Calculated properties

Formula; Symmetry; Case; Theory; Remark; Mean electron effective mass [m_e]
Na2TaNbO6; P4/mmm, No. 123; -; DFT (LDA); doubtful; 0.39
Ba3In2O3Se3; Imm2; -; PBE+D3; -; 0.33
MgZnHf2O6; R3; -1.6% biaxial strain in the (0001) plane; DFT-r2SCAN; -; 1.56
ordered Ge0.5Si0.5O2; P21, No. 4; at a pressure of 8 GPa; DFT (LDA); -; 0.49